Si(111), with one H on each top Si atom, etch step (*Si)Si(OH)3 + H2O(g) + H2O(g) → *SiH + H2O(g) + Si(OH)4(g) (H2O breaking the last Si-Si back bond, with a second H2O as the proton's relay; once the site has reacted with 2 H2O), 1.15 nm² cell / transition-state theory on rev-vdW-DF2//r2SCAN+rVV10 (remark: r2SCAN+rVV10 missed its lab check on barriers) / log10 of the rate constant of crossing the barrier in s⁻¹ (from an intermediate, 25 °C) -9.8 / log10 of the rate constant of crossing the barrier in s⁻¹ (from an intermediate, 250 °C) -1.0 / log10 of the rate constant of crossing the barrier in s⁻¹ (from an intermediate, 600 °C) 3.7
SiO2(101) surface (α-cristobalite) bearing 4.9 OH/nm² as single silanols, reaction O-WF5* + GeH4 → O-WHF4* + GeH3F (ligand swap with a co-reactant; following O-H* + WF6 → O-WF5* + HF; the grafted W is bonded to one O of the surface), surface supercell of 1.63 nm² / transition-state theory on r2SCAN+rVV10 (remark: not checked against measurements; the products lie above the transition state) / lg(k/s⁻¹), adsorbed state → TS, at 300 °C -1.1 / lg(k/s⁻¹), adsorbed state → TS, at 400 °C 0.7
otherwise clean Si(001)-(2×1) with all first-layer atoms being Ge, reaction In(CH3)2* → InCH3* + CH3* (decomposition of an adsorbed fragment; the group's CH3 moves to a surface Ge atom that is three or more bonds from its site, and its In atom bonds to a surface Ge atom that is two bonds from its site) at the two atoms of one dimer (Ge-In(CH3)2 and Ge-CH3), surface supercell of 2.36 nm² / transition-state theory on r2SCAN+rVV10 (remark: this method missed its lab check on barriers; a state with two lone dangling bonds may have a lower, spin-polarized form) / log10 of k in 1/s for the activated step at a temperature of 400 °C 11.7 / log10 of k in 1/s for the activated step at a temperature of 600 °C 11.9 / log10 of k in 1/s for the activated step at a temperature of 800 °C 12.0 / log10 of k in 1/s for the activated step at a temperature of 1000 °C 12.1
Ge(111):H (1 H per top Ge), etch step (*Ge)2GeF2 + HF(g) + NH3(g) → (*Ge)GeF3 + *GeH + NH3(g) (HF breaking the Ge-Ge back bond, with NH3 as the proton's relay; once the site has reacted with 1 HF), in-plane cell area of 1.25 nm² / transition-state theory on HSE06-D3(BJ)//r2SCAN+rVV10 (remark: r2SCAN+rVV10 missed its lab check on barriers) / log₁₀[k(25 °C)/s⁻¹] for reaction from the adsorbed complex -14.5 / log₁₀[k(250 °C)/s⁻¹] for reaction from the adsorbed complex -3.3 / log₁₀[k(600 °C)/s⁻¹] for reaction from the adsorbed complex 2.8
clean (0001) facet of α-phase Al2O3, reaction HfCl4 → HfCl3* + Cl* (dissociative adsorption), surface supercell of 1.37 nm² / transition-state theory on r2SCAN+rVV10 (remark: this method missed its lab check on barriers) / lg(k/s⁻¹), adsorbed state → TS, at 100 °C 8.4 / lg(k/s⁻¹), adsorbed state → TS, at 200 °C 9.4 / lg(k/s⁻¹), adsorbed state → TS, at 300 °C 10.0 / lg(k/s⁻¹), adsorbed state → TS, at 400 °C 10.5
β-phase Si3N4(0001) with surface group densities of 6.0 nm⁻² (NH2) and 6.0 nm⁻² (NH), reaction N-H* + Si2H6 → N-SiH3* + SiH4 (first ligand exchange), surface supercell of 1.50 nm² / transition-state theory on r2SCAN+rVV10 (remark: this method missed its lab check on barriers) / lg(k/s⁻¹), adsorbed state → TS, at 300 °C 1.4 / lg(k/s⁻¹), adsorbed state → TS, at 400 °C 3.0
hydroxylated m-ZrO2(-111) (4.5 bridging OH nm⁻²), reaction O-H* + SiH2(NEt2)2 → O-SiH2(NEt2)* + HNEt2 (first ligand exchange), surface supercell of 1.33 nm² / transition-state theory on HSE06-D3(BJ)//r2SCAN+rVV10 (remark: r2SCAN+rVV10 missed its lab check on barriers; a higher saddle may lie on the way; the products lie above the transition state) / lg(k/s⁻¹), adsorbed state → TS, at 100 °C 7.9 / lg(k/s⁻¹), adsorbed state → TS, at 200 °C 8.9 / lg(k/s⁻¹), adsorbed state → TS, at 300 °C 9.6 / lg(k/s⁻¹), adsorbed state → TS, at 400 °C 10.1
hydroxylated wurtzite ZnO(0001) with 5.6 bridging OH/nm², reaction O-H* + In(NMe2)3 → O-In(NMe2)2* + HNMe2 (first ligand exchange), surface supercell of 1.08 nm² / transition-state theory on r2SCAN+rVV10 (remark: this method missed its lab check on barriers; the polar slab has an unscreened field; the products lie above the transition state) / lg(k/s⁻¹), adsorbed state → TS, at 100 °C 6.3 / lg(k/s⁻¹), adsorbed state → TS, at 200 °C 7.8 / lg(k/s⁻¹), adsorbed state → TS, at 300 °C 8.7 / lg(k/s⁻¹), adsorbed state → TS, at 400 °C 9.3